ordered In0.25Ga0.5Al0.25P in No. 6, Zn_In center, 1 in 4
functional: rev-vdW-DF2
remark: doubtful: it includes the strain energy of another functional's geometry
substitutional energy: 0.32 eV

PdAl in P213, Co substituting for Pd, 1 in 16
functional: r2SCAN-L
remark: doubtful: it includes the strain energy of another functional's geometry
substitutional energy: 1.17 eV

Ru2RhAl3 in No. 123, Ag_Rh center, 1 in 4
functional: AM05
remark: doubtful: it includes the strain energy of another functional's geometry
substitutional energy: 1.59 eV

PdAu3In in No. 15, Hg_In center, 1 in 6
functional: r2SCAN+SOC
remark: doubtful: it includes the strain energy of another functional's geometry
substitutional energy: 0.81 eV

Na3AlF6 in P21/c, Ge substituting for Al, 1 in 4
functional: HSE06
remark: doubtful: two programs disagree under PBEsol
substitutional energy: 7.09 eV

monoclinic zirconium(IV) oxide in No. 14, Pt_Zr center, 1 in 8
functional: SOGGA
substitutional energy: 9.87 eV

Ni3GeS2Se2 in No. 5, Au_Ni center (site 2 of 2), 1 in 12
functional: PBEsol
substitutional energy: 0.98 eV

LaCuO2 in No. 194, Ni_Cu center, 1 in 8
functional: MS1
remark: doubtful: it includes the strain energy of another functional's geometry
substitutional energy: 0.85 eV

AlTiNbO6 in Cc, Cd substituting for Al, 1 in 4
functional: PBEsol
substitutional energy: 5.95 eV

Y3AlC3 in No. 51, O_C center (next to 1 Al), 1 in 12
functional: HSE06
substitutional energy: -4.34 eV

Ti5C4O in R-3m, P substituting for C (site 1 of 2), 1 in 16
functional: MACE-MPA-0 (machine-learned potential)
substitutional energy: 1.32 eV

pentamagnesium digallide (Mg5Ga2) in No. 15, Al_Ga center, 1 in 8
functional: HSE06
substitutional energy: 0.50 eV

AgZn3InS5 in P1, Sb substituting for S (site 2 of 10), 1 in 20
functional: vdW-DF2
remark: doubtful: it includes the strain energy of another functional's geometry
substitutional energy: 2.66 eV

In5Ga2As2Sb5 in No. 8, Ge_In center (site 3 of 5), 1 in 15
functional: rMS-RPBEl
remark: doubtful: it includes the strain energy of another functional's geometry
substitutional energy: 0.77 eV

ZnTe in P6422, Pb substituting for Zn, 1 in 12
functional: HSE06
remark: doubtful: it includes the strain energy of another functional's geometry
substitutional energy: 0.96 eV

MgZnSn in No. 36, Cd_Zn center, 1 in 8
functional: AM05
remark: doubtful: it includes the strain energy of another functional's geometry
substitutional energy: 0.04 eV

zirconium orthogermanate (ZrGeO4) in No. 88, Ni_Zr center, 1 in 4
functional: r2SCAN+rVV10
substitutional energy: 11.86 eV

rutile-type iridium(IV) oxide, Mn_Ir center, 1 in 8
functional: PBEsol
substitutional energy: -2.44 eV

Ir3Zn in No. 139, Ag_Zn center, 1 in 8
functional: HSE06
substitutional energy: 2.13 eV

In5GaP2Sb4 in Pmm2, Cd substituting for In (site 4 of 5), 1 in 10
functional: rMS-RPBEl
remark: doubtful: it includes the strain energy of another functional's geometry
substitutional energy: 0.40 eV

Sr5Ga2Bi in No. 69, Si_Ga center, 1 in 8
functional: PET-OMat-S (machine-learned potential)
substitutional energy: -0.28 eV

ordered PtS0.5SeTe0.5 in No. 6, P_Te center (site 2 of 2), 1 in 4
functional: PET-OMAD-S (machine-learned potential)
remark: doubtful: it includes the strain energy of another functional's geometry
substitutional energy: 0.09 eV

Hf4NbC5 in No. 166, N_C center (site 3 of 3), 1 in 20
functional: r2SCAN
substitutional energy: -1.43 eV

Ga4P3As in R3m, Si substituting for Ga (site 6 of 8), 1 in 24
functional: HSE06
substitutional energy: 1.84 eV

LaPtGe2 in P21/m, Al substituting for Ge (3-fold site), 1 in 16
functional: PBEsol
substitutional energy: 0.28 eV

niobium(IV) sulfide (NbS2), As_S center in a sheet, 1 in 24
functional: r2SCAN
remark: doubtful: the cells may differ in a second way, such as a distortion that only some of them made, so their differences needn't come from the stated change
substitutional energy: 1.33 eV

TaCo2Al in Fm-3m, Fe substituting for Al, 1 in 8
functional: r2SCAN+rVV10
substitutional energy: 1.31 eV

TaIrNiZn in No. 119, Pt_Ir center, 1 in 8
functional: PBEsol
substitutional energy: 0.09 eV

Cu3Sn in No. 194, Be_Sn center, 1 in 6
functional: PBEsol
substitutional energy: 0.53 eV

L12 Fe3Pt, In_Fe center, 1 in 24
functional: BEEF-vdW
remark: doubtful: it includes the strain energy of another functional's geometry
substitutional energy: 0.24 eV

Y8CuAs3Te4 in No. 166, P_Te center (site 1 of 2), 1 in 8
functional: PBEsol
remark: doubtful: it includes the strain energy of another functional's geometry
substitutional energy: -0.18 eV

ordered Hf0.4Zr0.6Se1.4Te0.6 in No. 1, As_Se center (site 4 of 7), 1 in 14
functional: r2SCAN
remark: doubtful: it includes the strain energy of another functional's geometry
substitutional energy: 1.87 eV